DFT results

trigonal As2 Ce1 In2 [P3̄m1, trigonal], lattice parameters set to Li₂CeAs₂ values
functional: DFT (PBE)
⟨dNN⟩: 2.774 Å
average of the 7 shortest interatomic distances from the In site: 2.930 Å

S3 Se3 Sn2 Ti1, two-dimensional structure, ε = +1% along the shortest lattice translation, zero transverse strain
functional: r2SCAN meta-GGA
remark: doubtful
ionisation energy: 6.40 eV